Calculated properties

A surface Al atom (bonded to 6 Ru and 2 Al, and to Hf of the adsorbate; 0.3 Å below the adsorbate-free surface's top heavy atom) beside intact adsorbed HfCl4 on bare RuAl(110) (coverage 1.00 per nm²) was studied in r²SCAN+rVV10 (remark: at best metastable, as a reacted form is lower), where its shortest Al-Ru bond distance equals 2.38 angstrom, its distance from Al to its farthest bonded Ru neighbor equals 2.59 angstrom, its length of the Al–Al bond equals 2.72 angstrom and its interatomic distance of the Al-Hf bond (substrate to adsorbate) equals 2.57 angstrom.